Computed values

formula; symmetry; system; method; Si–F–Al bond angle [deg]
α-quartz SiO2; P3221; Al on Si's site next to F on O's site, charge 0, C1 symmetry, atom: the defect's F, with 1 Si and 1 Al as neighbours; r²SCAN; 142